Computed values

Formula  Symmetry  Functional  Rigidity modulus [GPa]  Elastic modulus [GPa]  measured
MnFe$_4$B$_2$P  I4/mcm  DFT (r2SCAN)  121  301  -
NiF$_2$ (nickel fluoride)  Pbcn  r2SCAN+rVV10  47  125  NiF2 (P42/mnm): shear modulus = 45.9 GPa
Rb$_7$Li$_5$Cd$_3$Mn$_2$Fe$_2$S$_{14}$  Cm  r2SCAN+rVV10  18  46  -
Zr$_3$Si  I$\bar{4}$  DFT (r2SCAN)  57  147  -
LiRuGe  Cmcm  DFT (r2SCAN)  75  190  -
Nb4WMo2Bi  Pmmm  DFT (r2SCAN)  70  188  -
rock salt sodium chloride  Fm$\bar{3}$m  r2SCAN+rVV10  18  45  shear modulus = 14.8 GPa (isotropic-solid value), Young's modulus = 40 GPa (rock salt)
KMn$_2$F$_7$  Cmce  r2SCAN+U  33  80  -
Sr$_3$PbS  Cmcm  DFT (r2SCAN)  19  48  -
Fe3RhO6  R3  r2SCAN+U  84  224  -
K2Cu4Co2S5  I4/mmm  DFT (r2SCAN)  25  64  -
Cs3YBi2Se6  C2/m  r2SCAN+rVV10  21  54  -